DFT results

Formula; Space group; Case; Theory; Calculated band gap Eg [eV]
Si₂CGe; P4̄m2; +2% biaxial strain in (001), no Poisson relaxation; DFT (PBE); 0.00
Sn₃Ge₂C; P3m1; (0001) biaxial strain, ε = -1.2%; PBEsol+SOC; 0.00